DFT results

Compound & System & Theory & Remark & Result \\
\hline
Si-terminated (021) surface of C49-TiSi2 (indexed with a < c < b) with a layer of adsorbed O atoms & cell cross-section 1.36 nm^2 & rev-vdW-DF2 & not checked against measurements & mean formation energy per adsorbate (0.7 per nm², against O2(g)) -3.75 eV; mean formation energy per adsorbate (2.2 per nm², against O2(g)) -3.74 eV; mean formation energy per adsorbate (3.7 per nm², against O2(g)) -3.71 eV \\
adsorbed OH on the (211) surface of rhodium & cell cross-section 1.07 nm^2 & RPBE//rev-vdW-DF2 & at best metastable in rev-vdW-DF2 & mean formation energy per adsorbate (9.4 per nm², against H2O(g) and H2(g)) 0.24 eV \\
acac/Ru(10-15) & 1.35 nm² cell, acac: acetylacetonate & optB88-vdW//rev-vdW-DF2 & not checked against measurements & mean formation energy per adsorbate (0.7 per nm², against CH4(g), H2O(g) and H2(g)) 2.78 eV; mean formation energy per adsorbate (1.5 per nm², against CH4(g), H2O(g) and H2(g)) 2.86 eV; mean formation energy per adsorbate (2.2 per nm², against CH4(g), H2O(g) and H2(g)) 3.01 eV; mean formation energy per adsorbate (3.0 per nm², against CH4(g), H2O(g) and H2(g)) 3.30 eV; mean formation energy per adsorbate (4.4 per nm², against CH4(g), H2O(g) and H2(g)) 3.91 eV \\
adsorbed BH on the (111) surface of molybdenum & cell cross-section 1.2 nm^2 & r2SCAN+rVV10//rev-vdW-DF2 & at best metastable in rev-vdW-DF2; a forced packing, past saturation & mean formation energy per adsorbate (23.3 per nm², against BH3(g) and H2(g)) -1.42 eV \\
atomic chlorine adsorbed as a layer on Si-terminated TaSi2(10-12) & cell cross-section 1.53 nm^2 & rev-vdW-DF2 & not checked against measurements; the surface itself rearranges; may be far too high, as forms that rebuild the surface were set aside & mean formation energy per adsorbate (10.5 per nm², against Cl2(g)) -1.83 eV \\
layer of adsorbed C5H5 on the Co/Si-terminated CoSi(100) slab & cell cross-section 1.56 nm^2 & r2SCAN+rVV10//rev-vdW-DF2 & not checked against measurements; the slab's lower magnetic state isn't used & mean formation energy per adsorbate (0.6 per nm², against CH4(g) and H2(g)) 5.43 eV; mean formation energy per adsorbate (1.3 per nm², against CH4(g) and H2(g)) 5.41 eV; mean formation energy per adsorbate (1.9 per nm², against CH4(g) and H2(g)) 5.44 eV; mean formation energy per adsorbate (2.6 per nm², against CH4(g) and H2(g)) 5.46 eV; mean formation energy per adsorbate (3.8 per nm², against CH4(g) and H2(g)) 5.99 eV; mean formation energy per adsorbate (4.5 per nm², against CH4(g) and H2(g)) 6.28 eV \\
C adlayer on the mixed Co/Si-terminated CoSi2(110) surface & cell cross-section 1.21 nm^2 & r2SCAN+rVV10//rev-vdW-DF2 & not checked against measurements; the surface itself rearranges; lies above a mixture of thinner and denser layers in rev-vdW-DF2 & mean formation energy per adsorbate (4.9 per nm², against CH4(g) and H2(g)) 2.54 eV \\
P adlayer on the mixed Al/Ni-terminated NiAl(110) surface & cell cross-section 0.94 nm^2 & optB88-vdW//rev-vdW-DF2 & not checked against measurements & mean formation energy per adsorbate (1.1 per nm², against PH3(g) and H2(g)) -1.02 eV; mean formation energy per adsorbate (4.3 per nm², against PH3(g) and H2(g)) -0.98 eV; mean formation energy per adsorbate (6.4 per nm², against PH3(g) and H2(g)) -0.84 eV; mean formation energy per adsorbate (8.5 per nm², against PH3(g) and H2(g)) -0.75 eV; mean formation energy per adsorbate (10.7 per nm², against PH3(g) and H2(g)) -0.64 eV; mean formation energy per adsorbate (12.8 per nm², against PH3(g) and H2(g)) -0.55 eV \\
atomic hydrogen on Al-terminated gamma-TiAl(110) & cell cross-section 1.37 nm^2 & rev-vdW-DF2 & not checked against measurements & mean formation energy per adsorbate (13.1 per nm², against H2(g)) -0.33 eV; mean formation energy per adsorbate (17.5 per nm², against H2(g)) -0.26 eV; mean formation energy per adsorbate (21.9 per nm², against H2(g)) -0.21 eV; mean formation energy per adsorbate (23.4 per nm², against H2(g)) -0.20 eV \\
atomic nitrogen adsorbed as a layer on Si-terminated NbSi2(10-12) & cell cross-section 1.53 nm^2 & RPBE//rev-vdW-DF2 & not checked against measurements & mean formation energy per adsorbate (0.7 per nm², against N2(g)) -0.74 eV \\
adsorbed Al(CH3) on the (111) surface of nickel & cell cross-section 0.85 nm^2 & rev-vdW-DF2 & not checked against measurements & mean formation energy per adsorbate (9.4 per nm², against Al(s), CH4(g) and H2(g)) -0.76 eV; mean formation energy per adsorbate (10.6 per nm², against Al(s), CH4(g) and H2(g)) -0.58 eV \\
adsorbed CN on the (211) surface of iridium & cell cross-section 1.09 nm^2 & optB88-vdW//rev-vdW-DF2 & the surface itself rearranges; may be far too high, as forms that rebuild the surface were set aside & mean formation energy per adsorbate (16.4 per nm², against CH4(g), NH3(g) and H2(g)) 3.25 eV \\
EtCp-covered CoAl(110) with Al/Co termination & cell cross-section 1.6 nm^2 & optB88-vdW//rev-vdW-DF2 & not checked against measurements & mean formation energy per adsorbate (0.6 per nm², against CH4(g) and H2(g)) 5.66 eV; mean formation energy per adsorbate (1.3 per nm², against CH4(g) and H2(g)) 5.67 eV; mean formation energy per adsorbate (1.9 per nm², against CH4(g) and H2(g)) 5.67 eV; mean formation energy per adsorbate (2.5 per nm², against CH4(g) and H2(g)) 5.74 eV; mean formation energy per adsorbate (4.4 per nm², against CH4(g) and H2(g)) 6.27 eV \\
an adlayer of (CH3)3CN on Si-terminated tetragonal MoSi2(112) & 1.24 nm² cell & optB88-vdW//rev-vdW-DF2 & not checked against measurements; the surface itself rearranges; a forced packing, past saturation & mean formation energy per adsorbate (4.8 per nm², against CH4(g), NH3(g) and H2(g)) 2.98 eV \\
OH overlayer on ZrSi2(021) (Si termination, c < a < b) & cell cross-section 0.92 nm^2 & RPBE//rev-vdW-DF2 & not checked against measurements; the surface itself rearranges & mean formation energy per adsorbate (8.7 per nm², against H2O(g) and H2(g)) -0.77 eV \\
adlayer of C2H5 on the Al-terminated (110) surface of Al3Ti & cell cross-section 1.4 nm^2 & RPBE//rev-vdW-DF2 & not checked against measurements; the surface itself rearranges; at best metastable in rev-vdW-DF2; may be far too high, as forms that rebuild the surface were set aside & mean formation energy per adsorbate (7.1 per nm², against CH4(g) and H2(g)) 2.19 eV; mean formation energy per adsorbate (10.0 per nm², against CH4(g) and H2(g)) 3.12 eV \\
atomic Al adlayer on Pt(111) & cell cross-section 1.29 nm^2 & r2SCAN+rVV10//rev-vdW-DF2 & not checked against measurements & mean formation energy per adsorbate (0.8 per nm², against Al(s)) -1.67 eV; mean formation energy per adsorbate (2.3 per nm², against Al(s)) -1.55 eV; mean formation energy per adsorbate (4.7 per nm², against Al(s)) -1.68 eV; mean formation energy per adsorbate (7.0 per nm², against Al(s)) -1.45 eV; mean formation energy per adsorbate (9.3 per nm², against Al(s)) -1.35 eV; mean formation energy per adsorbate (11.7 per nm², against Al(s)) -1.25 eV \\
adlayer of Cp on Ni-terminated δ-Ni2Si(100) (axes b < a < c) & cell cross-section 1.05 nm^2 & optB88-vdW//rev-vdW-DF2 & not checked against measurements; at best metastable in rev-vdW-DF2; a forced packing, past saturation & mean formation energy per adsorbate (4.8 per nm², against CH4(g) and H2(g)) 5.75 eV \\
an adlayer of CH2CHCH2 on Ni/Si-terminated NiSi(111) & 1.16 nm² cell & rev-vdW-DF2 & not checked against measurements & mean formation energy per adsorbate (0.9 per nm², against CH4(g) and H2(g)) 1.17 eV; mean formation energy per adsorbate (1.7 per nm², against CH4(g) and H2(g)) 1.21 eV; mean formation energy per adsorbate (2.6 per nm², against CH4(g) and H2(g)) 1.25 eV; mean formation energy per adsorbate (3.5 per nm², against CH4(g) and H2(g)) 1.82 eV; mean formation energy per adsorbate (5.2 per nm², against CH4(g) and H2(g)) 2.42 eV \\
adlayer of NH on the Si-terminated (110) surface of Mo3Si & cell cross-section 1.35 nm^2 & rev-vdW-DF2 & not checked against measurements; the surface itself rearranges & mean formation energy per adsorbate (11.8 per nm², against NH3(g) and H2(g)) -0.33 eV; mean formation energy per adsorbate (13.3 per nm², against NH3(g) and H2(g)) -0.24 eV; mean formation energy per adsorbate (14.0 per nm², against NH3(g) and H2(g)) -0.21 eV; mean formation energy per adsorbate (14.8 per nm², against NH3(g) and H2(g)) -0.19 eV; mean formation energy per adsorbate (15.5 per nm², against NH3(g) and H2(g)) -0.15 eV; mean formation energy per adsorbate (16.3 per nm², against NH3(g) and H2(g)) -0.05 eV \\
adsorbed SiH on the Ru/Si-terminated (110) surface of CsCl-type RuSi & cell cross-section 0.97 nm^2 & r2SCAN+rVV10//rev-vdW-DF2 & not checked against measurements & mean formation energy per adsorbate (1.0 per nm², against SiH4(g) and H2(g)) -0.48 eV; mean formation energy per adsorbate (4.1 per nm², against SiH4(g) and H2(g)) -0.71 eV; mean formation energy per adsorbate (8.2 per nm², against SiH4(g) and H2(g)) -0.66 eV \\
adlayer of EtCp on Si-terminated NiSi2(111) & cell cross-section 1.15 nm^2 & optB88-vdW//rev-vdW-DF2 & not checked against measurements & mean formation energy per adsorbate (0.9 per nm², against CH4(g) and H2(g)) 6.12 eV; mean formation energy per adsorbate (1.7 per nm², against CH4(g) and H2(g)) 6.10 eV; mean formation energy per adsorbate (2.6 per nm², against CH4(g) and H2(g)) 6.04 eV; mean formation energy per adsorbate (3.5 per nm², against CH4(g) and H2(g)) 6.19 eV; mean formation energy per adsorbate (4.3 per nm², against CH4(g) and H2(g)) 6.43 eV; mean formation energy per adsorbate (5.2 per nm², against CH4(g) and H2(g)) 6.84 eV \\
adlayer of OH on the Si-terminated (110) surface of Mo5Si3 & cell cross-section 1.01 nm^2 & r2SCAN+rVV10//rev-vdW-DF2 & not checked against measurements; at best metastable in rev-vdW-DF2 & mean formation energy per adsorbate (15.9 per nm², against H2O(g) and H2(g)) -0.79 eV \\
adlayer of CH3O on the Al-terminated (110) surface of Al3Ta & cell cross-section 1.4 nm^2 & optB88-vdW//rev-vdW-DF2 & not checked against measurements & mean formation energy per adsorbate (0.7 per nm², against CH4(g), H2O(g) and H2(g)) -0.57 eV; mean formation energy per adsorbate (2.9 per nm², against CH4(g), H2O(g) and H2(g)) -0.65 eV; mean formation energy per adsorbate (4.3 per nm², against CH4(g), H2O(g) and H2(g)) -0.58 eV; mean formation energy per adsorbate (5.7 per nm², against CH4(g), H2O(g) and H2(g)) -0.53 eV; mean formation energy per adsorbate (7.2 per nm², against CH4(g), H2O(g) and H2(g)) -0.45 eV; mean formation energy per adsorbate (8.6 per nm², against CH4(g), H2O(g) and H2(g)) -0.38 eV \\
adsorbed CHC on the (110) surface of tungsten & cell cross-section 1.14 nm^2 & rev-vdW-DF2 & - & mean formation energy per adsorbate (6.1 per nm², against CH4(g) and H2(g)) 1.03 eV; mean formation energy per adsorbate (7.0 per nm², against CH4(g) and H2(g)) 1.12 eV \\
overlayer of CN on the Mo/N-terminated (001) surface of β-Mo2N & cell cross-section 1.08 nm^2 & rev-vdW-DF2 & not checked against measurements; the surface itself rearranges; at best metastable in rev-vdW-DF2; a forced packing, past saturation & mean formation energy per adsorbate (14.8 per nm², against CH4(g), NH3(g) and H2(g)) 3.13 eV \\
an adlayer of atomic Ti on Si-terminated TiSi(210) (axes b < c < a) & 0.97 nm² cell & optB88-vdW//rev-vdW-DF2 & not checked against measurements; lies above a mixture of thinner and denser layers in rev-vdW-DF2 & mean formation energy per adsorbate (4.1 per nm², against Ti(s)) 0.71 eV \\